Computed values

diffusion of the pair of substitutional Ru and a vacancy on Al sites along the Σ5 (310)[001] symmetric tilt grain boundary in CsCl-type RhAl by RPBE (remark: not checked against measurements; not relaxed in its magnetic state) → E$_{segr}$ vs the same defect in bulk RhAl (<0 = bound) -1.29 eV